Formula, Method, Remark, "Standard deviation over samples of E_a for defect diffusion, charge state +1, T from 100 to 400 °C [eV]"
H at an interstitial site in amorphous InGaZnO4 formed by cooling at 270 K/ps, HISS + transition-state theory with r2SCAN prefactors, "a learned potential made the glass; the activation energy is too high, to judge by measurements", 0.17